DFT results

formula  space group  method  remark  net magnetic moment μ [μB/atom]
CrFe2Ni5  I4/mmm  DFT-PBEsol  doubtful  0.7
Ti2WCo3Ge3  Amm2, no. 38  DFT-PBEsol  -  0.1